DFT results

At the DFT-PBE level, TbNi4C4 [P42/nmc] shows a volume of 9.6 Å³/atom.
At the PET-OMat-S (machine-learned potential) level, Zr4Al3C6 [P6_3/mmc] (+2% strain applied along the [11-20] axis) shows an energy relative to the unstrained cell of 5.254 meV/atom and a uniaxial stress, positive in tension of 6.712 GPa.